DFT results

formula & system & theory & remark & stable charge state at the a-InGa$_{3}$Zn$_{2}$O$_{8}$ VBM [e] & stable charge state with the Fermi level at the conduction band minimum of a-InGa$_{3}$Zn$_{2}$O$_{8}$ [e] \\
\hline
O_i near the a-Al$_{2}$O$_{3}$/a-InGa$_{3}$Zn$_{2}$O$_{8}$ interface & 0.2 Å into the amorphous Al2O3 from interface 1, bonded to 1 Ga + 1 O at charge +1, bonded to 2 Ga + 1 Zn at charge -2 & TASK & one site in one model; shallow levels aren't counted; its depth differs with its charge & 1 & -2 \\